## Ni₂PtSi₄Ti (Pm), -3% [001] uniaxial strain
DFT (r2SCAN) results
cell parameter a: 5.458 Å
cell parameter along the b axis: 3.468 Å
c-axis lattice parameter: 5.767 Å
calculated density: 7.192 g/cm^3
mean nearest-neighbor separation: 2.336 Å
smallest first-neighbour distance of silicon: 2.260 Å

## H₃Np (P3̄m1), (0001) biaxial strain, ε = +1.2%
DFT-PBEsol results
cell parameter a: 3.656 Å
c-axis lattice parameter: 6.471 Å
calculated density: 10.65 g/cm^3
mean nearest-neighbor separation: 2.060 Å
smallest first-neighbour distance of hydrogen: 1.990 Å
d_max from H to its first coordination shell: 2.458 Å
experiment: unstrained H3Np (trigonal, P-3c1): density = 9.64 g/cm³